Computed values

We ran HSE06 on a Te-for-O substitution in baddeleyite-type hafnium oxide (on the O site with 3 Hf neighbours at a mean 2.08 Å, net spin 0 μB at charge +2 and 1 μB at charge +1) (remark: it has rearranged away from the named sites; one charge is never the lowest (negative U); such energies were too low in their lab check) and found that its Eem for electron capture at q = +2 (vertical, if radiative) is 0.84 eV and its vertical photoionization energy for electron emission from charge state +1 is 4.22 eV.